First-principles data

Calculations on GB diffusion of Cd in the Σ5 (310)[001] symmetric tilt GB of fcc Cu with PBEsol (remark: the same calculation in r2SCAN missed its lab check) yield a migration barrier of the pair of substitutional Cd and a vacancy on Cu sites (along [1-30]) of 1.54 eV and a migration barrier of the Cd interstitial or interstitialcy (along [1-30]) of 1.48 eV.
Calculations on the reactant complex (RC) of the oxidative addition IrCl3(g) + SiH4(g) → IrH(SiH3)Cl3(g) (total spin 1) with PBE0-D3(BJ)//ωB97X-D3(BJ) (remark: not checked against measurements; strong spin-orbit coupling is left out) yield an enthalpy at 298 K relative to the separated reactants of -5.0 kJ/mol.
Calculations on the reaction O-H* + Ru(EtCp)(NC4H4) → O-Ru(EtCp)* + pyrrole (Ru(EtCp)(NC4H4) = (ethylcyclopentadienyl)(pyrrolyl)ruthenium) at a full inhibitor layer of acetic acid (bound by AcOH + OH* → C2H3O2* + H2O; 3.4 per nm²) on amorphous SiO2 surface with an OH density of 4.1 nm⁻² (1.45 nm² of surface per supercell) with optB88-vdW//r2SCAN+rVV10 (remark: not checked against measurements; one patch of a glass that a learned potential made; the separated products may be too high; the slab has a lower form) yield a reaction energy (from the separated reactants to the separated products) of 0.66 eV.
Calculations on the etch step (*Ge)GeCl3 + *Ge-Cl → *Ge-*Ge + GeCl4(g), where the two that stay were already bonded before the step (GeCl4 leaving, with a neighbour's Cl; once the site has reacted with 2 HCl) on Ge(100)-(2×1), with one Cl on each dimer atom (1.28 nm² cell) with RPBE//r2SCAN+rVV10 (remark: r2SCAN+rVV10 missed its lab check on barriers; includes the strain of a crowded layer) yield an activation barrier of 0.38 eV and a reverse barrier (from the adsorbed products) of 0.68 eV.
Calculations on the electron-attachment-induced cleavage of vapor-phase GaCl3(C2H4) into neutral GaCl2(C2H4) and the atomic chlorine anion with PBE0-D3(BJ)//ωB97X-D3(BJ) (remark: not checked against measurements) yield a thermochemical threshold energy at 0 K of 0.45 eV.
With r2SCAN ΔSCF, we obtain for the Al–O complex (Al(Si)–O(N)) in beta-Si3N4 (P63/m) (charge 0, on the N site with 3 Si at 1.73 Å, atom: N with 2 Si at 1.69 to 1.70 Å and 1 Al at 1.81 Å, 1.8 Å from the defect) (remark: such values missed their lab check) a core-level N 1s binding-energy shift (relative to the same site in the perfect crystal) of -0.76 eV, a core-level N 1s binding-energy shift (relative to the mean over N's sites in the perfect crystal) of -0.66 eV, an initial-state part of the N 1s shift (relative to the same site in the perfect crystal) of -0.80 eV and a final-state (screening) part of the N 1s shift (relative to the same site in the perfect crystal) of 0.04 eV.
Calculations on substitutional aluminum (Al_Ga) with additional hydrogen near the a-Al2O3/a-InGaZnO4 heterointerface (distance from interface 1 into the amorphous InGaZnO4: 0.4 Å) with HISS (remark: one site in one model; shallow levels aren't counted) yield a stable charge across the gap of amorphous InGaZnO4 of 1 e.
With optB88-vdW//r2SCAN+rVV10, we obtain for Mo(CO)6 adsorbed on a full inhibitor layer of pivalic acid (bound by tBuCOOH → C5H9O* + O* + ½ H2; 2.6 per nm²) on bare Mo(110) (1.54 nm² cell) (remark: not checked against measurements) a molecular adsorption energy (negative if bound) of -0.54 eV.
Calculations on the reactant complex of the gas-phase abstraction Mo(PhEt)2 + H → Mo(cyclo[C(CH2CH2)CHCHCHCHCH])(PhEt) + H2 (doublet; PhEt: ethylbenzene) with ωB97X-D3(BJ) yield an entropy at 298 K and 1 bar relative to the separated reactants of -55.4 J/(mol K), a total Hirshfeld charge on the first reactant's atoms of -0.02 e and a net spin population on the first reactant's atoms of 0.04.
With HSE06 ΔSCF on r2SCAN geometries, we obtain for the F–vacancy complex (F(C)–Va(Si)) in 4H-SiC (P63mc) (4H polytype, charge -1, on the Si site with 4 C at 1.88 to 1.89 Å and the C site with 4 Si at 1.88 to 1.90 Å, atom: C with 3 Si at 1.77 to 1.79 Å, 2.0 Å from the defect) (remark: such values missed their lab check) a core-level C 1s binding-energy shift (relative to the same site in the perfect crystal) of -2.40 eV and a core-level C 1s binding-energy shift (relative to the mean over C's sites in the perfect crystal) of -2.43 eV.
With PBEsol ΔSCF on r2SCAN+rVV10 geometries, we obtain for a Cl atom (bonded to Hf; one of 2 alike) of intact adsorbed HfCl4 on hydroxylated m-HfO2(-111) slab with 2.3 singly coordinated and 2.3 bridge-bonded OH groups per nm² of surface (surface coverage 0.76 nm⁻²) (remark: its lab check passed, but had no case like this; partly dissociated, with a bond stretched by over 18%; at best metastable, as a reacted form is lower; a bond of the surface opens) a core-level Cl 2p3/2 binding energy (from the vacuum level of the adsorbate-free surface, calibrated to one measured line) of 203.23 eV.
With PBE0-D3(BJ), we obtain for the gas-phase reaction ScCp2(OSiMe3) → ScCp2 + OSiMe3 (remark: not checked against measurements) a bond dissociation enthalpy at 298 K of 497.1 kJ/mol and a reaction entropy at 298 K and 1 bar of 195 J/(mol K).
Calculations on the gas-phase reaction BMe2(SiMe3) → BMe2 + SiMe3 with PBE0-D3(BJ) (remark: not checked against measurements) yield a bond dissociation enthalpy at 298 K of 337.8 kJ/mol and a reaction entropy at 298 K and 1 bar of 170 J/(mol K).
With r2SCAN, we obtain for an In atom (bonded to 5 O and 1 H; to 6 O without the defect; 2.04 Å from the defect) at an O vacancy holding two H (charge 0; as two H on metals; the missing O was bonded to 1 In, 1 Ga and 2 Zn; nearest metals Ga at 1.9 Å, Zn at 2.1 Å, Zn at 2.1 Å, In at 2.4 Å and Zn at 3.3 Å) in In-Ga-Zn oxide (amorphous, 2:1:3 metal atomic ratio) (remark: such values missed their lab check, which had only other elements; a learned potential made the glass) a quadrupole coupling C_Q of ¹¹⁵In of 192 MHz and a field-gradient asymmetry η of 0.57.
With PBEsol, we obtain for homoepitaxial Ti cluster of 5 atoms on Ti(0001) (most stable three-dimensional or standing geometry) (remark: the program warned about an electronic state; the slab's magnetism may be an artefact; its magnetic state differs between methods) a shortest Ti-Ti distance within the cluster of 2.31 Å, a shortest distance to a surface Ti atom of 2.56 Å, a net Hirshfeld spin moment on the cluster of 0.0 μB and an adhesion energy against the free cluster frozen in this shape (positive if bound) of 12.14 eV.
Calculations on the Se–O complex (Se(Si)–O(i)) in c-Si (charge +2, Cs symmetry, local vibrational mode: the highest of 2, an asymmetric Si-O-Si stretch) with HSE06 at r2SCAN's lattice yield a harmonic wavenumber (64-site cell, one k-point) of 1148 cm-1.
Calculations on Si on N's site in wurtzite AlN (P63mc) (net spin 0 μB at charge +5 and 1 μB at charge +4, in a metastable form at charge +4) with HISS (remark: the same atoms are lower as another defect; it has rearranged away from the named sites; one charge is never the lowest (negative U); an unsure charge correction; the carrier changes its orbital on the way; one vibration describes it poorly; such barriers missed their lab check, and real ones can be far lower) yield a Marcus capture barrier (electron capture at charge +5) of 0.59 eV, a classical capture barrier from the configuration-coordinate curves (hole capture at charge +4) of 0.03 eV and a Marcus capture barrier (hole capture at charge +4) of 0.04 eV.
Calculations on (diisopropylamino)silane adsorbed on a full inhibitor layer of (dimethylamino)trimethylsilane (bound by SiMe3(NMe2) → SiC5H14N* + ½ H2; 2.0 per nm²), less one molecule per cell, on bare W(110) (1.48 nm² cell) with transition-state theory on optB88-vdW//r2SCAN+rVV10 (remark: not checked against measurements; with estimated vibrations) yield a Arrhenius activation energy of molecular desorption (250 °C) of 3.10 eV, a log10 of the rate constant of molecular desorption in s⁻¹ (150 °C) of -18.2, a log10 of the rate constant of molecular desorption in s⁻¹ (250 °C) of -11.1 and a log10 of the rate constant of molecular desorption in s⁻¹ (350 °C) of -6.3.
Calculations on an N atom (bonded to H, 2 C and Hf) of intact adsorbed Hf(NMe2)4 on Ru(0001) surface with a monolayer of hydrogen adsorbed at fcc hollow sites (surface coverage 0.99 nm⁻²) with PBEsol ΔSCF on r2SCAN+rVV10 geometries (remark: not checked against measurements; partly dissociated, with a bond stretched by over 18%; a bond of the surface opens) yield a core-level N 1s binding-energy shift (relative to N bonded to 2 C and Hf in gaseous Hf(NMe2)4, after adding the adsorbate-free surface's work function) of 1.21 eV.
Calculations on aqueous Ge–H oxidation of germanium, modeled as a Ge(GeH3)F2-H cluster, with peracetic acid as the oxidant (etchant conc. 1 M, single-step oxidation, 3 added explicit H₂O) with ωB97M-V/SMD//B3LYP-D4 (remark: this method missed its lab check) yield a Gibbs energy of the reactant complex relative to the separated reactants (25 °C) of 23.3 kJ/mol and a Gibbs energy of the product complex relative to the separated reactants (25 °C) of -368.3 kJ/mol.
With rev-vdW-DF2, we obtain for an ordered monolayer of the silanetriol C2H8O3Si (O-H* + R-Si(OH)3 → O-Si(OH)2R* + H2O, R = ethyl) on surface-hydroxylated alpha-Al2O3(0001) with bridged OH groups at an areal density of 15.3 nm⁻² (grafting density 5.11 molecules/nm², 1 per simulation cell) (remark: the silanes aren't cross-linked) a mean number of bonds to the surface of 1 per molecule and a bond length from the molecule's Si to the surface's O of 1.66 Å.
Calculations on gaseous Ta(NtBu)H(NEtMe)2 with PBE0-D3(BJ) yield a shortest Ta-N distance (centre to ligand) of 1.760 Å, a longest Ta-N distance (centre to ligand) of 1.982 Å, a Ta-H distance (centre to ligand) of 1.798 Å, an intrinsic atomic orbital charge on the central Ta of 1.26 e and a Bader charge on the central Ta of 2.42 e.
With RPA@PBEsol//r2SCAN+rVV10, we obtain for atomic H adsorbed on bare NiSi(010), in the setting Pnma, whose b is the shortest axis (coverage of 0.89 nm⁻²) (remark: not checked against measurements; the thin slab distorts; the surface is metastable, as it has a lower form) an adsorption energy (negative if bound) of -2.89 eV.
With B2GP-PLYP-D3(BJ)//ωB97X-D3(BJ), we obtain for the gas-phase dissociation Nb(OMe)2 → Nb(OMe) + OCH3 (remark: not checked against measurements) a bond dissociation energy at 0 K of 5.37 eV.